Simulation summary

Sn2PbS2Se(100) (#36), 11.3 Å thick layer by r²SCAN -> electron affinity 3.50 eV
ScY2N3(11-20) (#164), 5.0 Å thick layer by GGA-PBEsol -> surface energy 2.71 J/m²
LaPdGe2Si (I4mm), (100) surface, 4.4 Å film by HSE12s -> calculated band gap 0.00 eV
wolframite-type MoNiO4, point defect Rh_Ni, 1 out of 4 by AM05 (remark: not the ground state; doubtful: it includes the strain energy of another functional's geometry) -> substitution energy 0.10 eV
Zn2SSe (#8), point defect Cl_S (site 1 of 3), 1 out of 9 by HSE06 (remark: doubtful: it includes the strain energy of another functional's geometry) -> substitution energy 1.88 eV
Si2CGe (C2), (100) surface, 6.9 Å film by HSE06 -> electron affinity 4.33 eV
Al2Ga5N5P2 (#8) by PET-MAD-S 1.6 (machine-learned potential) -> formation energy -0.64 eV per atom
U2PN2 (P-3m1), (10-11) surface, 5.8 Å film by PBEsol+SOC (remark: doubtful: the average over energy may be far from the value at the Fermi level itself, and can even change the other way) -> density of states within about 0.2 eV of the Fermi level 1.863 states/eV per atom